First-principles data

| formula | symmetry | method | remark | net spin moment [μB per atom] | expt. |
|---|---|---|---|---|---|
| NbTc2Sb | Fm-3m | r2SCAN+rVV10 | - | 0.00 | - |
| IrAl3 | P63/mmc | DFT (PBE) | - | 0.00 | - |
| BaSrNiWO$_6$ | F-43m, #216 | r2SCAN+U | - | 0.00 | - |
| Ni2PdF6 | P42/mnm | r2SCAN+U | - | 0.00 | - |
| ferroelectric LiTaO3 | R3c | DFT (PBE) | - | 0.00 | - |
| Rb$_2$LiBiBr$_6$ | Fm-3m, #225 | r2SCAN+rVV10 | - | 0.00 | - |
| Ag$_2$FeI$_4$ | I-42m, #121 | r2SCAN+rVV10 | - | 0.00 | - |
| NdN | P63mc | DFT (PBE) | 4f moments left out | 0.00 | NdN (NaCl type, Fm-3m): saturation moment per atom 1.55 μB (0 K) |
| Mg$_2$ZnN$_2$ | I4/mmm, #139 | BEEF-vdW | - | 0.00 | - |
| ordered SnSe$_{0.75}$S$_{0.25}$ | Pm, #6 | HSE06+D3 | - | 0.00 | - |
| Mn5As2Te2 | P-3m1 | r2SCAN+rVV10 | - | 0.00 | - |
| Mo3B2 | Cmmm | r2SCAN meta-GGA | - | 0.00 | - |
| potassium titanium arsenide (KTi4As5) | R-3m, rhombohedral | DFT (PBEsol) | - | 0.00 | - |
| Ba$_5$Ta$_4$S$_{15}$ | R-3m, #166 | HSEsol | - | 0.00 | - |
| KCoMn$_2$O$_6$ | Cmcm, #63 | r2SCAN+U | the magnetic order is undecided | 0.60 | - |
| PtRh$_2$O$_4$ | C2/m, #12 | r2SCAN meta-GGA | - | 0.00 | - |
| CsPaF6 | P-31c | r2SCAN+rVV10 | - | 0.00 | - |
| Cr$_3$FeP$_4$ | P2$_1$, #4 | r2SCAN meta-GGA | - | 0.27 | - |
| Li$_6$Zn$_2$Si | P-3m1, #164 | DFT (PBE) | - | 0.00 | - |
| Cs$_3$P$_{11}$ | Pbcn, #60 | HSE06 hybrid DFT | - | 0.00 | - |
| Mg$_2$CrWO$_6$ | R3, #146 | DFT (PBE) | - | 0.40 | - |
| NaBeH$_3$ | P2$_1$2$_1$2$_1$, #19 | r2SCAN meta-GGA | - | 0.00 | - |
| Ta$_3$Ni$_3$IrB$_2$ | Amm2, #38 | DFT (PBE) | - | 0.00 | - |
| RbGaCrF$_4$ | Cm, #8 | r2SCAN+U | - | 0.00 | - |
| Ca$_5$Ru | I4/m, #87 | r2SCAN+rVV10 | - | 0.00 | - |
| C14 ZrAl2 | P63/mmc | DFT (PBE) | - | 0.00 | - |
| LuMnNi$_4$ | F-43m, #216 | r2SCAN meta-GGA | - | 0.94 | - |
| Cs2MnCrS4 | Imm2 | r2SCAN meta-GGA | - | 0.38 | - |
| Ca$_2$ScCAs | Pnma, #62 | r2SCAN+rVV10 | - | 0.00 | - |
| La$_2$CuPO$_2$ | P6$_3$/mmc, #194 | DFT (PBE) | - | 0.00 | - |
| TlCr$_2$RuO$_8$ | C2/m, #12 | r2SCAN meta-GGA | - | 0.00 | - |
| Na2ZrS3 | Imm2 | rev-vdW-DF2 | - | 0.00 | - |